1. ordered AlP0.6As0.4, (010) surface slab, about 8 Å thick ({110} on the underlying cubic axes): HISS electron affinity 4.18 eV
2. In7GaTe3Se5 (P3m1), neutral V_In (site 1 of 7), 48-atom cell, from the pure elements: DFT (LDA) (remark: doubtful: it includes the strain energy of another functional's geometry) formation energy 3.00 eV
3. CoPtNi2 (P4/mmm): MS1 formation energy -0.09 eV per atom
4. CrB-type ZrSi, Ti_Zr, 1 in 12: r2SCAN+SOC substitution energy 0.62 eV
5. CdGeP2 chalcopyrite, Zr_Cd, 1 in 16: hybrid DFT (HSE06) lattice constant a 5.766 Å, lattice constant c 10.85 Å, mean distance from the doped site to its 4 nearest neighbours 2.557 Å, change in volume per atom 0.263 %
6. EuCuGa3 (I4mm), (100) surface, 4.2 Å film: HISS (remark: not the ground state) work function 4.11 eV
7. BaYBi (I4/mmm): PET-OMAD-S (machine-learned potential) elastic constant C44 11.55 GPa, Poisson's ratio (Hill average) 0.265, longitudinal speed of sound in a polycrystal 2.860 km/s, transverse speed of sound in a polycrystal 1.618 km/s, elastic Debye temperature 161.9 K
8. CsRb2LaF6 (C2/m), (010) surface, 10.5 Å film: DFT-PBEsol electron affinity 1.92 eV
9. MoIr6Ga (P4/mmm): r2SCAN+D3(BJ) density of states within about 0.4 eV of the Fermi level 0.577 states/eV per atom
10. MgInSiN3 (Cc), Al_Si, 1 in 8: DFT-PBEsol (remark: doubtful: the cell isn't fully relaxed) substitution energy 2.17 eV
11. CaGa2As2O7 (R32), N substituting for O (2-fold site), 1 in 21: SevenNet-l3i5 (machine-learned potential) substitution energy 4.30 eV
12. CoPtAl2 (P21): PET-OMat-S (machine-learned potential) shear modulus (Hill average) 71.14 GPa, Young's modulus (Hill average) 186.7 GPa, highest zone-centre vibration of the computed cell 380.3 cm⁻¹, energy of mixing from PtAl and CoAl in the P213 structure 5.715 meV/atom, Poisson's ratio (Hill average) 0.312, longitudinal speed of sound in a polycrystal 5.254 km/s
13. Sc2GaAlN4 (P2/m), Cd_Al, 1 in 4: SCAN calculated widest gap near the Fermi level 1.742 eV, calculated gap between filled and empty levels 0.000 eV
14. NbW3 (P42/mmc), neutral V_W (12-fold site), 32-atom cell: DFT-PBEsol density of states within about 0.4 eV of the Fermi level 0.690 states/eV per atom
15. Ta5Fe (P4/mmm), (110) surface, 4.5 Å film: EAM (force field) surface energy 2.03 J/m²
16. TaV3O10 (P-4m2): r2SCAN+D3(BJ) formation energy -2.52 eV per atom
17. Ac2Cu2O5 (C2/m), (001) surface, 9.8 Å film: HISS calculated band gap 0.00 eV
18. LiVTiSe4 (Cm), (010) surface, 8.7 Å film: hybrid DFT (HSE06) (remark: doubtful) magnetic moment 0.17 μB per atom
19. AgCuInGaSe4 (I-4), Zn_Cu, 1 in 4: DFT-PBEsol substitution energy 0.02 eV
20. Sb10Se3 (R-3m), neutral V_Sb (site 2 of 5), 52-atom cell: rVV10 density of states within about 0.4 eV of the Fermi level 0.258 states/eV per atom
21. V5Cr3 (P4/mmm): DFT (r2SCAN) lattice constant a 2.913 Å, lattice constant c 11.73 Å, density 6.855 g/cm³, mean distance to the nearest neighbour 2.494 Å, shortest distance between two atoms 2.482 Å
22. Si2Ge3C3 (Cm): GFN1-xTB (tight binding) shear modulus (Hill average) 75.07 GPa, Young's modulus (Hill average) 189.6 GPa, Poisson's ratio (Hill average) 0.263, Vickers hardness (empirical estimate) 11.34 GPa, longitudinal speed of sound in a polycrystal 7.278 km/s, transverse speed of sound in a polycrystal 4.128 km/s
23. ordered GeS0.375Te0.625 (Pm): DFT-PBEsol calculated gap between filled and empty levels 0.000 eV
24. Cr3Mn4 (I4/mmm), (101) surface, 8.2 Å film: hybrid DFT (HSE06) (remark: doubtful: it includes the strain energy of another functional's geometry) surface energy 3.72 J/m²